Computed values

[BLYP] Ga2InP2As [Imm2], (100) face, 4.0 Å film: theoretical E_gap = 1.82 eV
[TPSS] SnSb2Te4 [R-3m], nanosheet, 2 layers: electron effective mass = 0.10 m_0
[PBEsol] tantalum chromium silicide Ta2CrSi6 [C222], (001) face, 6.5 Å film (remark: doubtful): surface energy = 2.47 J/m²
[LDA] Al2NP [R3m], neutral P vacancy (VP), 28-atom cell: theoretical largest eigenvalue gap in the neighborhood of the Fermi level = 0.377 eV, theoretical gap between the highest occupied and lowest unoccupied levels = 0.000 eV
[r²SCAN] niobium vanadium oxide NbVO4 [I4_1md], neutral Nb vacancy (Vac_Nb), 36-atom cell, from the pure elements (remark: doubtful: it includes the strain energy of another functional's geometry): formation energy = 5.96 eV
[PBE] Al-Cu compound AlCu [R-3m], (11-20) face, 4.2 Å film: mean NN distance = 2.589 angstrom, extent of the slab's atomic coordinates along the surface normal = 2.907 angstrom, separation of the closest pair of atoms = 2.555 angstrom
[PBE] Nb2Ta2C3N [Cmm2]: mean bond length at the C site for 6-fold coordination = 2.262 angstrom
[r²SCAN] thorutite (thorium titanate), (010) face, 5.7 Å film: mean NN distance = 1.891 angstrom, extent of the slab's atomic coordinates along the surface normal = 4.646 angstrom, separation of the closest pair of atoms = 1.734 angstrom
[PBE] Ni2GeSi [Pmc2_1], (010) face, 17.2 Å film: E_vac − E_F = 4.36 eV
[HSEsol] scandium aluminum nitride ScAlN2 [P4/mmm], (110) face, 6.4 Å film: theoretical E_gap = 2.35 eV
[PBEsol] beryllium iron nickel silicide BeFeNiSi, (110) slab, about 8 Å thick (remark: doubtful): E_vac − E_F = 5.13 eV
[SCAN] rhombohedral aluminum carbide [R-3m], (11-20) face, 8.3 Å film: theoretical E_gap = 1.16 eV; vs expt.: bulk Al4C3 (R-3m): band gap = 3.0 eV (approximate value)
[PBEsol] TaSiC2 [P3m1], In dopant on a Ta site (InTa) (site 1 of 2), under +1.5% of biaxial strain in the (0001) plane (on the ordered crystal's own axes), 1 in 8 (remark: doubtful: the average over energy may be far from the value at the Fermi level itself, and can even change the other way): DOS within ~0.4 eV of E_F = 0.228 states/eV per atom
[r²SCAN] Ge2Sn3 [C2/m], neutral Ge-on-Sn antisite (next to 3 Ge and 1 Sn), 30-atom cell: DOS within ~0.4 eV of E_F = 0.062 states/eV per atom
[PBEsol+D3(BJ)] CuPt-ordered Ga2PAs, (11-20) face, 7.8 Å film: electron affinity (EA) = 4.01 eV
[PBEsol] GaAlN2 [P3m1], (11-20) surface, 7.9 Å film: surface energy = 2.14 J/m²